r2SCAN+rVV10 predicts that Ge(100) slab with H surface coverage of 4.7 atoms per square nanometre, built from the bare p(2×2) surface with buckled dimers (1.28 nm² slab cell) (remark: this method missed its lab check on level shifts) has a highest occupied level of the slab (relative to vacuum) of -4.94 eV and a lowest unoccupied level of the slab (relative to vacuum) of -4.09 eV.
r2SCAN+rVV10 predicts that initially bare monoclinic ZrO2(-111), after adsorbing 6.8 HF per nm² (1.33 nm² cell) (remark: a rebuilt layer, which a real surface needn't reach) has a highest occupied level of the slab (relative to vacuum) of -7.43 eV and a lowest unoccupied level of the slab (relative to vacuum) of -3.36 eV.
r2SCAN+rVV10 gives the etch step (*O)Si(OH)3 + H2O(g) → *OH + Si(OH)4(g) (H2O breaking the last Si-O back bond; once the site has reacted with 2 H2O) on amorphous SiO₂ with a surface OH concentration of 4.1 × 10¹⁴ cm⁻² (at the silicon atom originally bound to oxygen at 1.62, 1.63, 1.63 and 1.63 Å, with the 1.63 Å bond being cleaved, 1.45 nm² slab model) (remark: one patch of a glass that a learned potential made; one site of one small amorphous model; the surface is metastable, as it has a lower form) a highest occupied level of the slab (after the step, with any gaseous product gone, relative to vacuum) of -7.95 eV, a lowest unoccupied level of the slab (after the step, with any gaseous product gone, relative to vacuum) of -1.71 eV and a change in the cell's outward dipole (after the step, with any gaseous product gone, from the surface before the step) of -0.09 e Å.
r2SCAN+rVV10 predicts that the etch step (*Si)2(*SiCl)Si• + CCl4(g) → (*Si)2(*SiCl)SiCl + CCl3(g) (the dangling bond taking Cl from CCl4) on Cl/Si(100)-(2×1) with Cl-Si-Si-Cl dimers (A_cell = 1.18 nm²) (remark: its k-points omit Γ, so the gap may be too wide) has a highest occupied level of the slab (before the step, relative to vacuum) of -6.07 eV, a lowest unoccupied level of the slab (before the step, relative to vacuum) of -4.94 eV, a highest occupied level of the slab (after the step, with any gaseous product gone, relative to vacuum) of -6.21 eV and a lowest unoccupied level of the slab (after the step, with any gaseous product gone, relative to vacuum) of -4.71 eV.
r2SCAN+rVV10 gives the etch step (*N)3Si(NH2) + HF(g) + H2O(g) → (*N)3SiF + H2O(g) + NH3(g) (HF replacing NH2, with H2O as the proton's relay) on a-Si₃N₄ (NH₂ areal density = 4.3 nm⁻², NH areal density = 4.3 nm⁻²) (at the silicon atom originally bound to nitrogen at 1.72, 1.75, 1.77 and 1.77 Å, with the 1.72 Å bond being cleaved, 1.16 nm² slab model) (remark: one patch of a glass that a learned potential made; one site of one small amorphous model; the surface is metastable, as it has a lower form) a highest occupied level of the slab (before the step, relative to vacuum) of -4.52 eV and a lowest unoccupied level of the slab (before the step, relative to vacuum) of -0.78 eV.
r2SCAN+rVV10 predicts that surface-chlorinated monoclinic HfO₂(1̄11) (Cl coverage: 9.2 atoms/nm²) (1.31 nm² slab cell) (remark: includes the strain of a crowded layer) has a highest occupied level of the slab (relative to vacuum) of -7.85 eV and a lowest unoccupied level of the slab (relative to vacuum) of -4.20 eV.